Within r2SCAN+rVV10, Sn2GeI6 (P-31m, No. 162) is found to have a formation energy of -0.45 eV per atom. Within r²SCAN, Ti3WC4 (R-3m) is found to have a permittivity at 633 nm (ε1) of 4.9 and a permittivity at 633 nm (ε2) of 12. Within r2SCAN shifted to the HSE06 gap, SrMg3TiN4 (I41/a) is found to have a refractive index at long wavelengths of 2.27, an electronic permittivity of 5.14, a refractive index at 589 nm of 2.37, a birefringence at long wavelengths of 0.053, a birefringence at 589 nm of 0.071 and a Abbe number of 17. Within r²SCAN, Y2IrCu (P21/m, No. 11) is found to have a unscreened plasma energy of free electrons of 3.55 eV, a least unscreened plasma energy over polarisations of 2.85 eV, a sunlight absorbed by an opaque piece of 43 %, a daylight through a 10 nm film of 26 % and a mean interband ε2 from 800 to 2500 nm of 32. Mn2Fe4Al2C (P4/mmm, No. 123) was studied in r²SCAN, where its permittivity at 633 nm (ε1) equals -1.9 and its permittivity at 633 nm (ε2) equals 21. CoZn2Ga (Pmmn, No. 59) was studied in r²SCAN, where its calculated band gap equals 0.00 eV. Within HSE06, K2PaS3 (C2/m) is found to have a calculated band gap of 2.38 eV. La4PtPS2 (P2/m, No. 10) was studied in r2SCAN+rVV10, where its formation energy equals -1.95 eV per atom.